Formula & Method & Distance to the nearest Ta atom (at its lowest site) [Å] & Height above the clean surface's outermost atom (at its lowest site) [Å] & Bader charge (at its lowest site) [e] & Magnitude of its Hirshfeld spin moment (at its lowest site) [μB] \\
\hline
a single Au adatom on Ta(110) under 1.5% of biaxial compression & r2SCAN+rVV10 & 2.67 & 2.04 & -0.72 & 0.00 \\